Computed values

We ran r²SCAN on HSE06 geometries on the vacancy–O complex (VB–ON) in boron nitride (BN) [F-43m, cubic] (charge -1, spin 1/2, about Cs symmetry, nucleus: B with 4 N at 1.47 to 1.59 Å, 3.06 Å from the atom with the most spin, mean of 2 alike) and found that its boron-11 quadrupole coupling constant (QCC) is -1.30 MHz and its N↑ − N↓ in the atom's Voronoi cell is -0.003 electrons. When the N–Cl complex (NO–ClO) in baddeleyite (zirconium oxide) (charge +3, spin 1/2, on the O site with 3 Zr at a mean 2.09 Å and the O site with 3 Zr at a mean 2.09 Å, about C1 symmetry, nucleus: Cl with 4 Zr at 2.45 to 2.97 Å and 3 O at 2.62 to 2.80 Å, part of the defect, 2.99 Å from the atom with the most spin) is calculated with HSE06, the eQV_zz/h for ³⁵Cl is 14.6 MHz, the asymmetry parameter η is 0.73, the N↑ − N↓ in the atom's Voronoi cell is 0.006 electrons, the N$_s$↑ − N$_s$↓ in the atom's PAW sphere is 0.001 electrons and the l = 1 component of the spin population in the atom's PAW sphere is 0.004 electrons. We ran LAK on r²SCAN geometries on an O atom (bonded to 3 In at 2.09 to 2.23 Å) in amorphous In-Ga-Zn oxide (In:Ga:Zn = 10:1:1) (defect-free, quenched sample 6) (remark: such values missed their lab check; a learned potential made the glass) and found that its electric quadrupole coupling constant C_Q of the O-17 nucleus is 4.90 MHz. When an In atom (bonded to 5 O; 2.70 Å from the defect) at an O vacancy (charge +2; the missing O was bonded to 4 In; nearest metals In at 2.3 Å, In at 2.7 Å, In at 2.7 Å, In at 2.9 Å and In at 3.5 Å) in amorphous In-Zn mixed oxide with a molar In-to-Zn ratio of 5:1 is calculated with r2SCAN (remark: such values missed their lab check, which had only other elements; a learned potential made the glass; includes a lasting rearrangement of the glass), the ¹¹⁵In NQCC (C_Q) is 417 MHz and the electric field gradient asymmetry parameter is 0.44.